crystal  system  theory  remark  quadrupole coupling C_Q of ¹¹⁵In [MHz]
amorphous In-Ga-Zn-O (In:Ga:Zn = 2:1:3)  In atom (bonded to 5 O at 2.09 to 2.19 Å), defect-free, quenched sample 5  LAK on r2SCAN geometries  such values missed their lab check, which had only other elements; a learned potential made the glass  283